First-principles data

Task: estimate the r2SCAN on HSE06 geometries result for a nitrogen atom occupying an oxygen lattice site complexed with a tantalum atom occupying a hafnium lattice site in baddeleyite-type hafnium oxide (charge +1, spin 1/2, on the O site with 3 Hf at a mean 2.08 Å, about C1 symmetry, nucleus: Hf with 6 O at 2.05 to 2.24 Å and 1 N at 2.16 Å, 2.16 Å from the atom with the most spin) (remark: hardly checked against measurements for such a metal; this charge is never the stable one; the isotropic part lacks core polarization).
Answer: isotropic ¹⁷⁷Hf hyperfine coupling a -22.0 MHz and axial ¹⁷⁷Hf hyperfine coupling b (A∥ = a + 2b) 1.19 MHz